DFT results

formula, space group, functional, average nearest-neighbor distance around P (CN = 3) [Å]
Ge3As2P, C2/m, HSE06+D3, 2.349